Simulation summary

Crystal & Space group & Case & Method & Density of electronic states g(E) within roughly 0.2 eV on either side of the Fermi level [states/eV per atom] \\
\hline
RuLaGe & P4/nmm & - & OFR2 & 0.781 \\
Ir₂Sc₄Si & - & slab model of the (0001) surface, ~15 Å thick, indexed on the ordered crystal's axes, outermost Sc replaced by Hf & PBEsol & 0.704 \\
Cu₈Pd & I4/mmm & - & r2SCAN & 0.285 \\
Rb2LaOsO6 & Fm-3m & (110) surface, 9.0 Å film & optB88-vdW & 0.405 \\